Calculated properties

When the point defect v_Ca[0] (site 2 of 2) in CaPtAs (calcium platinum arsenide) (space group P-6m2, No. 187) (36-atom cell, from the pure elements) is calculated with DFT-PBEsol (remark: doubtful), the defect formation enthalpy ΔHf is 4.09 eV.
We ran DFT-PBEsol on the point defect v_Cl[0] in NaSnF2Cl (space group P2_1/m, No. 11) (30-atom cell, from the pure elements) and found that its defect formation enthalpy ΔHf is 3.38 eV.
When the point defect v_F[0] (2-fold site) in TlCuF3 (thallium copper fluoride) (space group I4/mcm, No. 140) (30-atom cell, from the pure elements) is calculated with PET-MAD-S 1.6 (machine-learned potential), the defect formation enthalpy ΔHf is 3.24 eV.
When the point defect v_Mn[0] (next to 4 Ir and 4 Mn) in Mn-Ir-Al compound Mn2IrAl (space group F-43m, No. 216) (32-atom cell, from the pure elements) is calculated with MACE-MPA-0 (machine-learned potential), the defect formation enthalpy ΔHf is 1.48 eV.
When the point defect Sn_Ti[0] (site 2 of 2) in ZrTi2SnS8 (zirconium titanium tin sulfide) (space group P2/m, No. 10) (24-atom cell, from the pure elements) is calculated with SCAN+rVV10 (remark: doubtful: it includes the strain energy of another functional's geometry), the defect formation enthalpy ΔHf is 3.57 eV.
When the point defect v_Cu[0] in Mg-Ir-Cu compound Mg2IrCu3 (space group R-3m, No. 166) (24-atom cell, from the pure elements) is calculated with MACE-MPA-0 (machine-learned potential), the defect formation enthalpy ΔHf is 1.06 eV.
We ran DFT-PBEsol on the point defect v_I[0] in Rb2NbBr4I2 (space group I4/mmm, No. 139) (36-atom cell, from the pure elements) (remark: doubtful: a missing or small moment may come from starting with too little spin, or none) and found that its defect formation enthalpy ΔHf is 2.01 eV.
When the point defect v_Se[0] (site 1 of 6) in TaPt3Se6Te2 (space group P3m1, No. 156) (36-atom cell, from the pure elements) is calculated with r2SCAN+rVV10 (remark: doubtful: it includes the strain energy of another functional's geometry), the defect formation enthalpy ΔHf is 2.69 eV.